palladium copper germanide (Pd₃Cu₃Ge₂) in R3̄m, P = 4 GPa by MACE-MPA-0 (machine-learned potential) -> volume 13.7 Å^3/atom
rhenium silicide (Re₃Si) in Pm3̄n by DFT-r2SCAN -> volume 14.2 Å^3/atom